* beta-Ga2O3 [C2/m], Ge on Ga's site next to N on O's site, in its lowest form at each charge: HSE06 hybrid DFT (remark: the supercell may bias an open shell's anisotropy; not checked against measurements) lowest of the three principal elastic dipole components, charge +1, Fermi level pinned to the VBM (positive = lattice dilation) -1.9 eV, intermediate principal value of the force dipole tensor (elastic dipole, positive for dilation of the crystal) in the +1 charge state, E_F at the valence band top 1.9 eV, largest principal value of the elastic dipole tensor in charge state +1 with the Fermi level at the VBM (positive for lattice expansion) 2.8 eV
* monoclinic HfO₂ [#14], indium dopant on a hafnium site adjacent to copper at an interstitial site, global-minimum configuration found for each charge state: HSE06 hybrid DFT (remark: not checked against measurements) lowest principal elastic dipole moment at charge 0 (positive sign: defect expands the lattice) 8.6 eV, middle principal value of the elastic dipole tensor P_ij at q = 0 (positive = expands the crystal) 9.7 eV, largest eigenvalue of the defect force-dipole tensor at charge 0 (positive when the defect expands the lattice) 14.5 eV
* wurtzite GaN [P63mc], F on N's site next to S on N's site, in its lowest form at each charge: HSE06 hybrid DFT (remark: the pair may not be bound; not checked against measurements) lowest of the three principal elastic dipole components, charge +3, Fermi level pinned to the VBM (positive = lattice dilation) 19.4 eV, intermediate principal value of the force dipole tensor (elastic dipole, positive for dilation of the crystal) in the +3 charge state, E_F at the valence band top 29.1 eV, largest principal value of the elastic dipole tensor in charge state +3 with the Fermi level at the VBM (positive for lattice expansion) 29.3 eV
* alpha-quartz SiO₂, gallium dopant on a silicon site adjacent to a sulfur dopant on an oxygen site, global-minimum configuration found for each charge state: DD-r2SCAN (remark: the supercell may bias an open shell's anisotropy; not checked against measurements) lowest principal elastic dipole moment at charge 0 (positive sign: defect expands the lattice) 1.3 eV, middle principal value of the elastic dipole tensor P_ij at q = 0 (positive = expands the crystal) 4.7 eV, largest eigenvalue of the defect force-dipole tensor at charge 0 (positive when the defect expands the lattice) 10.2 eV
* CaF2 [Fm-3m], La on Ca's site next to La on Ca's site, in its lowest form at each charge: HSE06 hybrid DFT (remark: the pair may not be bound; not checked against measurements) lowest of the three principal elastic dipole components, charge +2, Fermi level pinned to the VBM (positive = lattice dilation) 12.0 eV, intermediate principal value of the force dipole tensor (elastic dipole, positive for dilation of the crystal) in the +2 charge state, E_F at the valence band top 12.2 eV, largest principal value of the elastic dipole tensor in charge state +2 with the Fermi level at the VBM (positive for lattice expansion) 12.4 eV
* HfZrO4 [Pc], Ga on Hf's site next to interstitial H, an ordered alloy, in its lowest form at each charge: r2SCAN meta-GGA (remark: not checked against measurements) lowest of the three principal elastic dipole components, charge -2, Fermi level pinned to the VBM (positive = lattice dilation) 0.2 eV, intermediate principal value of the force dipole tensor (elastic dipole, positive for dilation of the crystal) in the -2 charge state, E_F at the valence band top 5.4 eV, largest principal value of the elastic dipole tensor in charge state -2 with the Fermi level at the VBM (positive for lattice expansion) 9.0 eV
* cubic MgO [#225], sodium dopant on a magnesium site adjacent to a titanium dopant on a magnesium site, global-minimum configuration found for each charge state: r2SCAN meta-GGA (remark: the supercell may bias an open shell's anisotropy; not checked against measurements) lowest of the three principal elastic dipole components, charge -1, Fermi level pinned to the VBM (positive = lattice dilation) 8.2 eV, intermediate principal value of the force dipole tensor (elastic dipole, positive for dilation of the crystal) in the -1 charge state, E_F at the valence band top 8.6 eV, largest principal value of the elastic dipole tensor in charge state -1 with the Fermi level at the VBM (positive for lattice expansion) 10.9 eV
* diamond cubic Si, substitutional gold dopant adjacent to oxygen at an interstitial site, global-minimum configuration found for each charge state: HSE06 hybrid DFT lowest of the three principal elastic dipole components, charge -1, Fermi level pinned to the VBM (positive = lattice dilation) -3.0 eV, intermediate principal value of the force dipole tensor (elastic dipole, positive for dilation of the crystal) in the -1 charge state, E_F at the valence band top 10.0 eV, largest principal value of the elastic dipole tensor in charge state -1 with the Fermi level at the VBM (positive for lattice expansion) 17.2 eV
* 4H-SiC [P63mc], Si on C's site next to a vacancy of C, in its lowest form at each charge: r2SCAN meta-GGA (remark: not checked against measurements) lowest of the three principal elastic dipole components, charge +1, Fermi level pinned to the VBM (positive = lattice dilation) 8.6 eV, intermediate principal value of the force dipole tensor (elastic dipole, positive for dilation of the crystal) in the +1 charge state, E_F at the valence band top 19.9 eV, largest principal value of the elastic dipole tensor in charge state +1 with the Fermi level at the VBM (positive for lattice expansion) 29.1 eV
* alpha-Al2O3 [R-3c], Sc on Al's site, in its lowest form at each charge: HSE06 hybrid DFT (remark: the supercell may bias an open shell's anisotropy; not checked against measurements) lowest of the three principal elastic dipole components, charge -1, Fermi level pinned to the VBM (positive = lattice dilation) 8.3 eV, intermediate principal value of the force dipole tensor (elastic dipole, positive for dilation of the crystal) in the -1 charge state, E_F at the valence band top 21.3 eV, largest principal value of the elastic dipole tensor in charge state -1 with the Fermi level at the VBM (positive for lattice expansion) 22.8 eV
* m-ZrO₂, tantalum dopant on a zirconium site adjacent to an oxygen-site vacancy, global-minimum configuration found for each charge state: HSE06 hybrid DFT (remark: the supercell may bias an open shell's anisotropy; not checked against measurements) lowest principal elastic dipole moment at charge 0 (positive sign: defect expands the lattice) -6.9 eV, middle principal value of the elastic dipole tensor P_ij at q = 0 (positive = expands the crystal) -5.6 eV, largest eigenvalue of the defect force-dipole tensor at charge 0 (positive when the defect expands the lattice) -4.4 eV
* 2H-AlN, carbon dopant on a nitrogen site adjacent to a carbon dopant on a nitrogen site, global-minimum configuration found for each charge state: r2SCAN meta-GGA (remark: the spin is unsure; not checked against measurements) lowest of the three principal elastic dipole components, charge +2, Fermi level pinned to the VBM (positive = lattice dilation) 7.9 eV, intermediate principal value of the force dipole tensor (elastic dipole, positive for dilation of the crystal) in the +2 charge state, E_F at the valence band top 12.8 eV, largest principal value of the elastic dipole tensor in charge state +2 with the Fermi level at the VBM (positive for lattice expansion) 24.1 eV
* zircon-type HfSiO₄, boron dopant on a silicon site adjacent to an yttrium dopant on a hafnium site, global-minimum configuration found for each charge state: HSE06 hybrid DFT (remark: not checked against measurements) lowest principal elastic dipole moment at charge 0 (positive sign: defect expands the lattice) 4.3 eV, middle principal value of the elastic dipole tensor P_ij at q = 0 (positive = expands the crystal) 9.0 eV, largest eigenvalue of the defect force-dipole tensor at charge 0 (positive when the defect expands the lattice) 12.3 eV
* diamond (C), substitutional aluminum dopant adjacent to a substitutional beryllium dopant, global-minimum configuration found for each charge state: r2SCAN meta-GGA lowest of the three principal elastic dipole components, charge +1, Fermi level pinned to the VBM (positive = lattice dilation) 10.6 eV, intermediate principal value of the force dipole tensor (elastic dipole, positive for dilation of the crystal) in the +1 charge state, E_F at the valence band top 34.9 eV, largest principal value of the elastic dipole tensor in charge state +1 with the Fermi level at the VBM (positive for lattice expansion) 34.9 eV